DFT results

Calculations on the reaction Al(EtCp)(CH3)* → Al(EtCp)* + CH3* on Al-terminated NiAl(100) with harmonic transition-state theory on RPBE//rev-vdW-DF2 (remark: an adsorbate's ring lies on the surface, and has nearly left its metal) yield a 200 °C forward rate constant, log10(k/s⁻¹) of 3.4, a 300 °C forward rate constant, log10(k/s⁻¹) of 5.0, a 400 °C forward rate constant, log10(k/s⁻¹) of 6.1 and a base-10 logarithm of the per-site reverse rate constant in s⁻¹ at 300 °C and unit coverages of 2.9.